DFT results

Crystal  Space group  Functional  Result
double perovskite Sr2MgMoO6  I4/m  r²SCAN  field gradient Vzz (Sr) -3.40 ×10²¹ V/m²; field gradient's asymmetry (Sr) 0.00; quadrupole coupling size (Sr) 25.1 MHz; highest NQR line (Sr) 4.18 MHz; field gradient Vzz (Mg) 0.094 ×10²¹ V/m²; field gradient's asymmetry (Mg) 0.00
La6N3S4Cl  Pnma  r2SCAN shifted to the HSE06 gap  refractive index at 589 nm (along a) 2.62; refractive index at 589 nm (along b) 2.60; refractive index at 589 nm (along c) 2.66